First-principles data

gaseous CrCp, name: (cyclopentadienyl)chromium / binary-encounter-Bethe (BEB) theory on Hartree-Fock orbitals with an ωB97M-V threshold (remark: not checked against measurements) / total electron-impact ionization cross section at 8 eV: 0.427 Å²
gaseous Co(CO)(NO)(OH2), name: aqua(carbonyl)(nitrosyl)cobalt / binary-encounter-Bethe (BEB) theory on G0W0 levels//ωB97X-D3(BJ) (remark: not checked against measurements; spin-contaminated) / total electron-impact ionization cross section at 8 eV: 0.0823 Å² / total electron-impact ionization cross section at 10 eV: 0.654 Å² / total electron-impact ionization cross section at 12 eV: 1.31 Å² / total electron-impact ionization cross section at 15 eV: 2.22 Å² / total electron-impact ionization cross section at 20 eV: 4.48 Å² / total electron-impact ionization cross section at 30 eV: 8.24 Å²
gaseous Rh(PF3), name: (trifluorophosphine)rhodium / binary-encounter-Bethe (BEB) theory on G0W0 levels//ωB97X-D3(BJ) (remark: not checked against measurements) / total electron-impact ionization cross section at 8 eV: 0.0201 Å² / total electron-impact ionization cross section at 10 eV: 0.456 Å² / total electron-impact ionization cross section at 12 eV: 1.38 Å² / total electron-impact ionization cross section at 15 eV: 2.70 Å² / total electron-impact ionization cross section at 20 eV: 5.00 Å² / total electron-impact ionization cross section at 30 eV: 8.65 Å²
gaseous Co(CO)2(NO)(NCMe), name: (acetonitrile)dicarbonyl(nitrosyl)cobalt / binary-encounter-Bethe (BEB) theory on Hartree-Fock orbitals with an ωB97M-V threshold (remark: not checked against measurements; its ionization threshold is unsure; spin-contaminated) / total electron-impact ionization cross section at 8 eV: 0.197 Å² / total electron-impact ionization cross section at 10 eV: 0.621 Å² / total electron-impact ionization cross section at 12 eV: 1.05 Å² / total electron-impact ionization cross section at 15 eV: 1.80 Å² / total electron-impact ionization cross section at 20 eV: 3.94 Å²
gaseous CH2NH2, name: aminomethyl radical / binary-encounter-Bethe (BEB) theory on G0W0 levels//ωB97X-D3(BJ) (remark: not checked against measurements) / total electron-impact ionization cross section at 8 eV: 0.118 Å² / total electron-impact ionization cross section at 10 eV: 0.377 Å² / total electron-impact ionization cross section at 12 eV: 0.632 Å² / total electron-impact ionization cross section at 15 eV: 1.16 Å² / total electron-impact ionization cross section at 20 eV: 2.30 Å² / total electron-impact ionization cross section at 30 eV: 4.09 Å²